The chlorine–hydrogen complex (Cl_C–Hᵢ) in 4H-SiC (on the quasi-cubic site of C, net spin 1 μB at charge +1 and 0 μB at charge 0, in a metastable form at charge 0) was studied in r²SCAN (remark: depends on the cell's size), where its mass-weighted displacement ΔQ between the charge states (+1/0) equals 1.00 amu^½ Å and its largest displacement of an atom between the charge states (+1/0) equals 0.14 Å.